With PBEsol, we obtain for NbWO4 [No. 113] a heat of formation of -2.30 eV per atom.